Simulation summary

- InZn4Ag3La2 (P-4m2): r2SCAN meta-GGA real part of the dielectric function at 633 nm -6.8, imaginary dielectric function ε2(633 nm) 14
- Ta3AsS3 (P63/m): r2SCAN meta-GGA real part of the dielectric function at 633 nm 8.3, imaginary dielectric function ε2(633 nm) 11